{"compound": "theta-alumina", "system": "(F_O–Mg_Al) defect complex, charge +1, spin 1/2, on the O site with 3 Al at a mean 1.83 Å and the Al site with 6 O at a mean 1.93 Å, about C1 symmetry, nucleus: Al with 4 O at 1.73 to 1.83 Å, 1.83 Å from the atom with the most spin", "method": "DD-PBE0 on HSE06 geometries", "remark": "HSE06, which gave the structure, may spread the hole too far", "e²qQ/h of ²⁷Al [MHz]": 10.9, "Voronoi spin population of the atom [electrons]": -0.003}